Computed values

| Compound | Case | Functional | Remark | E_des of the etch product [eV] |
|---|---|---|---|---|
| LaF3(0001) slab | reaction La(acnac)3* → La vacancy + La(acnac)3(g) (acnac = 4-iminopent-2-en-2-olate) at a top La atom (originally bonded to 9 F), 1.33 nm² supercell | r2SCAN+rVV10 | not checked against measurements; a state may be metastable; crowded by its periodic images | 4.68 |